Calculated properties

Formula; Symmetry; Case; Method; Remark; Upper limit of the stable charge-state range [e]; Lowest value of q among the stable charge states [e]
ZnSe; -; Ge incorporated on the Zn sublattice (Ge(Zn)); r2SCAN with HSE06 band edges; a further charge may be stable; 2; 0.00
4H-SiC; -; Ba incorporated on the Si sublattice (Ba(Si)), Wyckoff 2a site, 4-fold coordinated by C, mean neighbour distance 1.88 Å; HSE06; -; 2; -2
rutile SnO2; P42/mnm; As incorporated on the Sn sublattice (As(Sn)); HSE06; this method missed its lab check; 1; 0.00
zincblende GeSi; -; La incorporated on the Ge sublattice (La(Ge)); r2SCAN with HSE06 band edges; this method missed its lab check; 1; -1
AlAs; -; C incorporated on the Al sublattice (C(Al)); DD-RSH-CAM; this method missed its lab check; 1; -1
ZrO2; Pca21; interstitial Ni; r2SCAN with HSE06 band edges; "a further charge may be stable; a lower state may be missing"; 4; -2
monoclinic GaAl7N8; Cm; interstitial Cr atom (Cr(i)), chemically ordered alloy; r2SCAN with HSE06 band edges; "a lower state may be missing; a further charge may be stable"; 3; 0.00
monoclinic InAl7N8; Cm; Cl incorporated on the N sublattice (Cl(N)), chemically ordered alloy, 2a site, 4 Al neighbors, mean bond length 1.94 Å; r2SCAN with HSE06 band edges; "a lower state may be missing; a further charge may be stable"; 2; 1
c-BAs; -; Ru incorporated on the B sublattice (Ru(B)); HSE06; -; 1; -1
corundum-type Ga2O3; -; Ti incorporated on the Ga sublattice (Ti(Ga)); r2SCAN with HSE06 band edges; "a further charge may be stable; this method missed its lab check"; 1; 0.00
cubic SrTiO3; Pm-3m; Y incorporated on the Ti sublattice (Y(Ti)); HSE06; "a further charge may be stable; not checked against measurements"; 0.00; -1
cubic Sc2O3; Ia-3; Zr incorporated on the Sc sublattice (Zr(Sc)), Wyckoff 8a site, 6-fold coordinated by O, mean neighbour distance 2.12 Å; DD-RSH-CAM; this method missed its lab check; 1; -1